Calculated properties

1. WHoO4Cl (C2/m, no. 12), hole transport: r2SCAN with spin–orbit coupling thermopower S with 1e+18 carriers/cm³ at 900 K 765 μV/K, thermopower S with 1e+19 carriers/cm³ at 900 K 566 μV/K, thermopower S with 1e+20 carriers/cm³ at 900 K 367 μV/K, thermopower S with 1e+21 carriers/cm³ at 900 K 160 μV/K
2. RbCO2N5 (Cc, no. 9): DFT-r2SCAN highest phonon frequency ω_max 1569 1/cm, zone-center wavenumber ν_LO of the highest longitudinal mode 1569 1/cm, average phonon frequency ⟨ω⟩ 623 1/cm, Debye temperature Θ_D based on the mean phonon frequency ⟨ω⟩ 1194 K, max. phononic bandgap width 194 1/cm, zero-point energy 115.8 meV/atom
3. Rh2YSi2 (I4/mmm, no. 139): DFT-r2SCAN Y root mean square displacement (1D RMSD) at 0 K 0.038 Å, Rh root mean square displacement (1D RMSD) at 0 K 0.032 Å, Si root mean square displacement (1D RMSD) at 0 K 0.045 Å
4. LaYO3 (Ibca): DFT-r2SCAN electron polaron coupling constant α 2.22, E_b (electron polaron) 150 meV, electron effective mass including polaronic renormalisation 0.95 m_0, effective LO phonon energy ħω_LO 65 meV